Calculations on ScY3Ag2 in P4/mmm, tetragonal (on the lattice of LaY3Ag2) with HSE06 yield a theoretical VBM–CBM gap of 0.00 eV. With PBEsol, we obtain for SrMg3O4 in Cmmm, orthorhombic a bulk modulus B of 133 GPa. With LDA, we obtain for TiVCo2Sb2 in P-4m2, tetragonal a net spin moment of 0.16 Bohr magnetons per atom. With LDA, we obtain for Zn3S2Te in I-4m2 (-1.5% uniaxial strain along [001]) an E_strain of 0.740 meV per atom and an applied uniaxial stress (σ > 0 for tension) of -0.720 GPa.